[PBE+U] rhombohedral Cr11KO17 [R3m]: volume = 12.9 Å³ per atom
[PBEsol] cubic LiPt7 [Fm-3m]: calculated band gap = 0.00 eV
[r2SCAN] In6N5Sb [Cm]: mean distance from the Sb site to its 4 nearest neighbours = 2.672 Å
[GFN1-xTB (tight binding)] monoclinic ordered W0.25Mo0.75S1.25Se0.75 [Pm], [010]–[001] shear strain: +4.5% (remark: doubtful: it relaxed to a cell whose proportions differ from the given one's by over 8%): energy relative to the unstrained cell = 1.085 meV/atom, shear stress = 0.374 GPa
[rSCAN] Heusler MnPd2Sb [Fm-3m]: calculated band gap = 0.00 eV
[LDA] SnMoSe4, sheet, +2.4% uniaxial strain in its plane, at right angles to a shortest lattice vector (remark: doubtful): energy relative to the unstrained cell = 3.605 meV/atom
[PBE] 2H-silicon carbide [P63mc], under 15 GPa: lowest optical phonon at the zone centre (negative if imaginary) = 254.6 cm⁻¹, mean electronic relative permittivity = 6.923 [experimental value: SiC (2H, P63mc) at ambient pressure: electronic permittivity = 6.84 (along c)]
[PBE] Rb2Ge2Cl3Br3 [P-4m2]: hole mass (harmonic mean over directions) = 0.041 m_e